Task: estimate the r²SCAN on r²SCAN+rVV10 geometries result for an N atom (in C9H24N3Zr; bonded to 2 C and Zr; one of 3 alike) of the adsorbed product of the step N-H* + Zr(NEtMe)4 → N-Zr(NEtMe)3* + HNEtMe on β-Si3N4 (0001) facet functionalized with NH2 at 6.0/nm² and NH at 6.0/nm² (areal coverage of 0.67 per square nanometer) (remark: the product may have lower forms).
Answer: Bader charge of N (ground state) -1.30 e, Bader charge of N (with the core hole, counting its charge) -1.21 e, adsorbate's gain of Bader electrons with the core hole (which overstates the charge transfer) 0.16 and range of the initial-state N 1s shifts over the like atoms (highest less lowest) 0.28 eV